Computed values

TaVNi6 in Pmm2, 1 + 1 superlattice by TM → density of states within about 0.4 eV of the Fermi level 0.767 states/eV per atom
Ta5VPd2 in P-4m2 by rMS-RPBEl → net magnetic moment 0.11 μB/atom
ordered CrRuFeIn0.5Ga0.5 in P-4m2, 1 + 1 superlattice by optB86b-vdW → density of states within about 0.4 eV of the Fermi level 0.996 states/eV per atom, spin polarisation near the Fermi level 66.04 %, largest spin moment on one atom 1.840 μB
Pd2AlSn in Pmc21, 1 + 1 superlattice by r2SCAN → calculated band gap 0.00 eV
NbMoNi6 in P-6m2, 1 + 1 superlattice by WC → density of states within about 0.4 eV of the Fermi level 0.805 states/eV per atom
RuSiTe4 in P21/c, 1 + 1 superlattice by LDA → density of states within about 0.4 eV of the Fermi level 0.417 states/eV per atom
Fe3Pt4Ni in I4/mmm by HSE06 (remark: doubtful: the cells may be in different spin or electronic states, so their differences needn't come from the stated change) → density of states within about 0.4 eV of the Fermi level 0.358 states/eV per atom, spin polarisation near the Fermi level -42.44 %, largest spin moment on one atom 3.675 μB
HfAg in P4/nmm by r2SCAN → volume 19.2 Å³/atom
LaFeGe3 in I4mm by HSE06 → density of states within about 0.4 eV of the Fermi level 0.342 states/eV per atom
TiIr2 in C2/m by PBEsol → density of states within about 0.4 eV of the Fermi level 0.606 states/eV per atom, shear modulus (Hill average) 160.9 GPa, Young's modulus (Hill average) 407.9 GPa, Poisson's ratio (Hill average) 0.268, longitudinal speed of sound in a polycrystal 5.510 km/s, transverse speed of sound in a polycrystal 3.102 km/s
SrFeO2 in Cmcm by WC → net magnetic moment 0.82 μB/atom
ordered Mg0.5Cd0.5Sc2O in R-3m, 1 + 1 superlattice by PBEsol → elastic constant C33 167.9 GPa, elastic constant C44 39.96 GPa, Poisson's ratio (Hill average) 0.270, longitudinal speed of sound in a polycrystal 5.963 km/s, transverse speed of sound in a polycrystal 3.349 km/s, elastic Debye temperature 435.8 K
Ti2GaO in P63/mmc by SevenNet-0 (machine-learned potential) → volume 13.1 Å³/atom
CaMgSn2O6 in Amm2, 1 + 1 superlattice by HSE06 → volume 11.5 Å³/atom
Gd2NiZn3 in Pmm2 by v2-sregTM → net magnetic moment 2.44 μB/atom
La2FeRuGe2 in P21/m, 2 + 2 superlattice by AM05 → density of states within about 0.4 eV of the Fermi level 0.812 states/eV per atom